Calculated properties

r2SCAN meta-GGA predicts that the (10-1) surface of Sc16Co24Ir7As (space group C2/m) has a surface energy γ of 2.00 J/m².
r2SCAN+rVV10 predicts that Rh2Ca2Sb (space group C2/c) has an atomic volume of 21.6 A^3/atom.
r2SCAN meta-GGA gives Li2RbPSe4 (space group I-42m) a r2SCAN electronic dielectric constant of 4.49.
r2SCAN+rVV10 predicts that Ce4Ge2Bi (space group I-42d) has an atomic volume of 29.2 A^3/atom.
r2SCAN+U predicts that CoNa2P2O7 (space group P-42_1m) has a density ρ of 3.03 g/cm3 and a formation energy with respect to competing phases of 8 meV/atom.
r2SCAN meta-GGA gives RhBaGe3 (space group I4mm) a net magnetization of 0.00 Bohr magnetons per atom.
r2SCAN meta-GGA gives the TlRbSe3 (010) surface (space group Cmc2_1) a surface energy γ of 0.17 J/m².
HSEsol gives ordered K0.875Li0.125CaBiCl6 (space group P-3) (spin polarization neglected) a density ρ of 2.94 g/cm3.
r2SCAN+rVV10 predicts that inverse spinel Fe2NiO4 (space group Imma) has a shear modulus G of 72 GPa and a Young's modulus (Y) of 194 GPa. When Fe2NiO4 (Fd-3m) is measured, the Young's modulus is 180 GPa. When Fe2NiO4 (trevorite, Fd-3m) is measured, the shear modulus is 71.3 GPa (ultrasonic).
r2SCAN meta-GGA gives Bi3PbMg5Li3 (space group R3m) a shear modulus G of 26 GPa and a Young's modulus (Y) of 64 GPa.
HSE06 hybrid DFT predicts that Al8Ga2CuAgS16 (space group I-4m2) has an atomic volume of 21.2 A^3/atom.
r2SCAN meta-GGA gives Hf2CuGe4 (space group Cmcm) a formation energy from the elements of -0.45 eV per atom.
RPBE predicts that the IrCa3O6 (01-12) surface (space group R-3) has an adsorption energy of OH calculated with the RPBE functional of -0.08 eV.
r2SCAN meta-GGA gives the luzonite-type In0.75Ga0.25As (100) surface (space group P-43m) (remark: on (100), next to As and In) a r2SCAN H2(g) dissociative chemisorption barrier of 0.775 eV, a dissociative chemisorption energy of H2 with fragments on neighbouring sites at the r²SCAN level of 0.00 eV and a H2 dissociation TS energy (r2SCAN) of 0.77 eV.
derived from a search for surface states (r2SCAN) predicts that Zn2BaO3 (space group Immm) (remark: may differ on a face or cut of like energy) has a bulk bandgap retention at the surface with a semilocal functional of 98 %.
r2SCAN+rVV10 gives Ba(ClO3)2·H2O (space group C2/c) a net magnetization of 0.00 Bohr magnetons per atom.
r2SCAN meta-GGA gives In2Mg4La (space group Pnnm) an atomic volume of 25.1 A^3/atom.
r2SCAN meta-GGA gives CsGaS3 (space group P21/c) a r2SCAN electronic dielectric constant of 3.70.
RPA, on RPBE's structures predicts that the Cd2Rh (111) surface (space group P4/mmm) (sites: 1) (remark: relaxed again to a volume 9% larger than its try's) has a ΔE_ads of OH at the RPA level of 0.15 eV.
HSE06 hybrid DFT gives InAsF6 (space group R-3) a calculated band-gap energy of 4.72 eV.
r2SCAN+U predicts that NiMg3O4 (space group R-3m) has a density ρ of 4.39 g/cm3 and a formation energy with respect to competing phases of 12 meV/atom.
r2SCAN meta-GGA predicts that IrMgSb (space group F-43m) has an atomic volume of 20.0 A^3/atom.
r2SCAN+rVV10 predicts that NaIrSe2 (space group R-3m) has a net magnetization of 0.00 Bohr magnetons per atom.
HSE06 hybrid DFT predicts that Bi2Ca3Se6 (space group R-3m) has a calculated minimum direct energy gap of 1.51 eV and a calculated E_gap with SO coupling of 0.77 eV.